Compound & Space group & Method & Remark & Result \\
\hline
Bi2 Li2 Mg1 Zn1 & No. 115 & BEEF-vdW & - & enthalpy of formation -0.28 eV per atom \\
B1 Cl2 K1 O3 Zn2 & No. 155 & r²SCAN & - & atomic volume 20.7 Å3/atom \\
ordered Ba0.5Ca0.5As & No. 187 & LAK & doubtful: it includes the strain energy of another functional's geometry & enthalpy of formation -1.21 eV per atom \\
Ag1 Ru2 Y3 & No. 123 & PBEsol+DMFT & - & maximum long-time d-shell magnetic moment in the paramagnetic phase 0.047 μB; largest instantaneous d-shell magnetic moment 1.451 μB; quasiparticle mass enhancement factor m*/mb 1.072 \\